tetragonal CaMnO2 [P4/mmm]
functional: TPSS
remark: not the ground state
net magnetic moment: 0.86 μB per atom

L21 CrNi2Al
functional: PBEsol+SOC
net magnetic moment: 0.81 μB per atom

Mg2Y2MnS6 [C2/m], on the lattice of Mg2Sc2MnS6
functional: TASK
net magnetic moment: 0.45 μB per atom

tetragonal Sr2CoPd3Al4 [P-4m2]
functional: PBEsol+SOC
net magnetic moment: 0.05 μB per atom

Ru5Ni2Sn4 [P3m1]
functional: PBEsol
net magnetic moment: 0.09 μB per atom

Mg3ZnV2O8 [R-3m]
functional: r2SCAN
net magnetic moment: 0.14 μB per atom

C14H24N2NiO15P4 [C2/c], -2% biaxial strain in the (001) plane
functional: LDA
net magnetic moment: 0.03 μB per atom

tetragonal Co3PtN [P-4m2]
functional: LDA
remark: not the ground state
net magnetic moment: 0.00 μB per atom

Mn2Ir4InAl [P4/mmm]
functional: PBEsol
net magnetic moment: 1.01 μB per atom

monoclinic K2Cu2CrTe4 [C2/m]
functional: PBEsol
net magnetic moment: 0.32 μB per atom

Ti2SiCrC4 [P3m1], on the lattice of Ti2SiMoC4
functional: LDA
net magnetic moment: 0.22 μB per atom

half-Heusler ErNiSb [F-43m]
functional: r2SCAN
net magnetic moment: 1.00 μB per atom

monoclinic VSi2C3 [Cm]
functional: PBEsol
net magnetic moment: 0.13 μB per atom

Pb2FeAsO6 [Fm-3m]
functional: PBEsol
remark: not the ground state
net magnetic moment: 0.50 μB per atom

trigonal Ba3Mn2FeO9 [P3m1]
functional: PBEsol
net magnetic moment: 0.27 μB per atom

tetragonal Co2Ni3 [I4/mmm]
functional: vdW-DF-cx
net magnetic moment: 1.02 μB per atom

tetragonal Mn2RuAuSb2 [P-4m2], +3% uniaxial strain parallel to [110]
functional: PBEsol+SOC
net magnetic moment: 1.18 μB per atom

Mn2SnPb3 [Fmm2]
functional: rev-vdW-DF2
net magnetic moment: 0.91 μB per atom

cubic MnRhCoAl [F-43m]
functional: LDA
net magnetic moment: 1.00 μB per atom

trigonal V2Sn3S6Se4 [P3m1], +3% uniaxial strain parallel to [11-20]
functional: rev-vdW-DF2
net magnetic moment: 0.14 μB per atom

rhodochrosite (manganese(II) carbonate)
functional: r2SCAN
net magnetic moment: 0.00 μB per atom

monoclinic MnCoPtAu6 [Cm]
functional: r2SCAN+rVV10
net magnetic moment: 0.73 μB per atom

Sn4FeAl2O [P-3m1]
functional: r2SCAN
net magnetic moment: 0.29 μB per atom

monoclinic Co3Pt3Cu [Cm], +4.5% [001]/[010] shear strain
functional: r2SCAN
net magnetic moment: 0.97 μB per atom